DFT results

r²SCAN predicts that an O vacancy near the interface of amorphous SiO2 on β-Ga2O3(-201) (6.1 Å into the β-Ga2O3 from interface 2, at a site bonded to 4 Ga) (remark: one site in one model; a metastable level in HSE06; the same calculation in HSE06 missed its lab check) has a transition level above valence band of β-Ga2O3 (+1/0) of 1.75 eV.